Calculated properties

SnGeSi2O8 [Pm], biaxial ε∥ = +1%, (001) plane
functional: GGA-PBEsol
strain energy: 2.079 meV atom⁻¹
mean biaxial stress (tension positive): 3.780 GPa

Ag4CuAl5 [P-6m2], -0.75% uniaxial strain parallel to [0001]
functional: GGA-PBEsol
remark: doubtful
strain energy: 0.579 meV atom⁻¹